Simulation summary

When CB electrons in cubic BaLa$_2$O$_4$ (Fd$\bar{3}$m) is calculated with r2SCAN with spin–orbit coupling, the Seebeck coefficient at 900 K (doping 1e+18 per cm³) is -594 μV/K, the Seebeck coefficient at 900 K (doping 1e+19 per cm³) is -398 μV/K, the Seebeck coefficient at 900 K (doping 1e+20 per cm³) is -222 μV/K and the Seebeck coefficient at 900 K (doping 1e+21 per cm³) is -117 μV/K. When holes in the valence band of monoclinic vanadium pentoxide (C2/m) is calculated with r2SCAN with spin–orbit coupling, the Seebeck coefficient at 900 K (doping 1e+18 per cm³) is 848 μV/K, the Seebeck coefficient at 900 K (doping 1e+19 per cm³) is 650 μV/K, the Seebeck coefficient at 900 K (doping 1e+20 per cm³) is 452 μV/K and the Seebeck coefficient at 900 K (doping 1e+21 per cm³) is 254 μV/K. We ran r2SCAN with spin–orbit coupling on CB electrons in rhombohedral lithium orthotellurate (R$\bar{3}$) and found that its Seebeck coefficient at 900 K (doping 1e+18 per cm³) is -572 μV/K, its Seebeck coefficient at 900 K (doping 1e+19 per cm³) is -375 μV/K and its Seebeck coefficient at 900 K (doping 1e+20 per cm³) is -188 μV/K. When holes in ZrS2 (R-3m) is calculated with r2SCAN with spin–orbit coupling (remark: The undoped crystal's own electrons and holes change the coefficient by 10 μV/K or more up to 10¹⁸ per cm³ at 900 K, and the second set's often at heavier doping and lower temperature too. Those values hang on the gap, and on giving electrons and holes the same relaxation time. r2SCAN usually makes a gap too narrow. HSE06 gives these bands a gap of 1.62 eV), the Seebeck coefficient at 900 K (doping 1e+18 per cm³) is 590 μV/K, the Seebeck coefficient at 900 K (doping 1e+19 per cm³) is 509 μV/K, the Seebeck coefficient at 900 K (doping 1e+20 per cm³) is 313 μV/K and the Seebeck coefficient at 900 K (doping 1e+21 per cm³) is 135 μV/K.